PBEsol run on tetragonal La3Pd2Si2N3 (I4/mmm), Ga_Si, 1 of 10 replaced finished: energy of substitution = 0.93 eV
PBEsol+D3 run on monoclinic Ga3Al2P2As3 (Cm), Zn_Al (site 2 of 2), 1 of 6 replaced (remark: doubtful: it includes the strain energy of another functional's geometry) finished: energy of substitution = 1.05 eV
vdW-DF2 run on chalcopyrite AgInSe2, Sc_Ag, 1 of 10 replaced (remark: doubtful: it includes the strain energy of another functional's geometry) finished: energy of substitution = -2.31 eV
r²SCAN-L run on G-phase MnAl12, Li_Mn, 1 of 4 replaced (remark: doubtful: it includes the strain energy of another functional's geometry) finished: energy of substitution = 1.96 eV